Task: estimate the HSE06@PBE result for ordered Ga0.5Al0.5N [R3m].
Answer: calculated band gap 4.03 eV

Task: estimate the HSE result for Pb2Sn2N3F3 [Pmmm].
Answer: calculated band gap 0.72 eV

Task: estimate the GGA-PBEsol result for TaV3C4 [Pm-3m].
Answer: calculated band gap 0.00 eV

Q: What does r²SCAN give for TmAu [Pm-3m]?
A: The calculated band gap is 0.00 eV.

Task: estimate the revTPSS result for NiFe [C2/m].
Answer: calculated band gap 0.00 eV

Task: estimate the HSE06@PBE result for Ge3Cl8 [P21/c].
Answer: calculated band gap 2.46 eV

Q: What does HSE06@PBE give for K2PbBr6 [P4/mnc]?
A: The calculated band gap is 1.53 eV.

Q: What does GGA-PBE give for Cr3Si [Pm-3n] ((111) biaxial strain, ε = -3.6%)?
A: The calculated band gap is 0.00 eV.
In the lab, unstrained Cr3Si (A15, Pm-3n) shows a band gap of 0 eV (metallic, no gap).